When the solution-phase reaction H2O2 + Ge(OH)3(SnH3) → H2O + Ge(OH)3(OSnH3) (solvent: water) (1 M undissociated species in pure water, implicit solvent only) is calculated with DLPNO-CCSD(T)/CBS//B3LYP-D4 plus ωB97M-V/SMD solvation (remark: checked against only a few measurements), the ΔrG(25 °C) is -367.2 kJ mol⁻¹.
When the solution-phase reaction H2O + SiH3(GeH3) → GeH3(OH) + SiH4 (solvent: water) (1 M undissociated species in pure water, implicit solvent only) is calculated with PBE0-D3(BJ)/SMD//B3LYP-D4 (remark: checked against only a few measurements), the ΔrG(25 °C) is 3.7 kJ mol⁻¹.
When the aqueous reaction Si(CH3)3(NHSi(NH2)3) + H3PO4 → Si(CH3)3(NH2) + Si(NH2)3(OP(O)(OH)2) (1 M undissociated species in pure water, implicit solvent only) is calculated with LC-ωPBE-D3(BJ)/SMD//B3LYP-D4 (remark: checked against only a few measurements), the ΔrG(25 °C) is -79.7 kJ mol⁻¹.
We ran r2SCAN-D4/SMD//B3LYP-D4 on the conversion of HF + B(NH2)2(NHB(OH)(NH2)) to B(NH2)3 + BF(OH)(NH2) in water (1 M undissociated species in pure water, implicit solvent only) (remark: ωB97M-V favors borates' fluorination far too much, to judge by measurements; the continuum hydrates HF too weakly) and found that its ΔrG(25 °C) is -63.3 kJ mol⁻¹.
When the reaction SiF(NHSiH3)3 + H3PO4 → SiH3(NH2) + SiF(NHSiH3)2(OP(O)(OH)2) in water (1 M undissociated species in pure water, implicit solvent only) is calculated with ωB97M-V/SMD//B3LYP-D4 (remark: checked against only a few measurements), the ΔrG(25 °C) is -28.6 kJ mol⁻¹ and the Eel(products) − Eel(reactants) is -34.6 kJ mol⁻¹.
We ran PBE0-D3(BJ)/SMD//B3LYP-D4 on the solution-phase reaction H2O2 + Si(GeH3)2(SiH3)(SiH2OH) → H2O + Si(GeH3)2(SiH3)(OSiH2OH) (solvent: water) (1 M undissociated species in pure water, implicit solvent only) (remark: checked against only a few measurements) and found that its ΔrG(25 °C) is -474.4 kJ mol⁻¹.
When the solution-phase reaction HF + GeH(GeH3)2(SiH3) → GeHF(GeH3)2 + SiH4 (solvent: water) (1 M undissociated species in pure water, implicit solvent only) is calculated with DLPNO-CCSD(T)/CBS//B3LYP-D4 plus ωB97M-V/SMD solvation (remark: checked against only a few measurements; the continuum hydrates HF too weakly), the ΔrG(25 °C) is -19.7 kJ mol⁻¹.
When the aqueous reaction Si(CH3)3(OSi(CH3)2(OSi(CH3)3)) + H2O → Si(OH)(CH3)3 + Si(CH3)3(OSi(OH)(CH3)2) (1 M undissociated species in pure water, implicit solvent only) is calculated with ωB97M-V/SMD//B3LYP-D4 (remark: checked against only a few measurements), the ΔrG(25 °C) is 5.6 kJ mol⁻¹ and the Eel(products) − Eel(reactants) is 31.9 kJ mol⁻¹.